Calculated properties

Task: estimate the GGA-PBEsol result for substitutional Tl on the Hg site (Tl_Hg) in trigonal CdHgTe₂ [P3m1] (substitution level 1/9).
Answer: calculated gap between filled and empty levels 0.000 eV